DFT results

InGaB2N4 (Amm2), uniaxially strained by +3.6% along [010]
functional: r2SCAN+D3(BJ)-ATM
theoretical E_g (direct): 2.122 eV